HSEsol predicts that tetraindium triselenide (Pnnm) has a formation energy of -0.5 eV per atom. r2SCAN predicts that Zr2PbN (P6_3/mmc) has a formation energy of -1.1 eV per atom. r2SCAN predicts that W31Ag (Fm-3m) has an atomic volume of 16 Å^3/atom. r2SCAN predicts that silicon dissolved at low concentration in Ta3B2 (P4/mbm) has an E_sol(Si_B) of -1.15 eV, an enthalpy of solution of Si substituting for B at the solubility limit of 0.97 eV and a misfit volume of substitutional silicon on the boron sublattice of 8.0 Å³. r2SCAN predicts that the (100) surface of TiCoNi2 (Amm2) has a DFT-r2SCAN adsorption energy of atomic carbon of 1.342 eV, a r2SCAN E_ad(CH3) of -0.13 eV and a difference in adsorption energy (C minus CH3) at the r2SCAN level of 1.47 eV. r2SCAN+rVV10 gives NbGeSb (P4/nmm) an atomic volume of 19 Å^3/atom. r2SCAN+U predicts that NiSnTeO6 (P-31c) (remark: the crystal is unstable) has an energy required to liberate one O2 molecule of 1.92 eV per molecule. an estimate of Ce³⁺'s light (r2SCAN+U ΔSCF and a learned potential's force constants, scaled to measurement) predicts that apatite-type Ba2La3Si3O12F has a predicted energy of the 5d–4f luminescence of Ce³⁺ of 3.57 eV.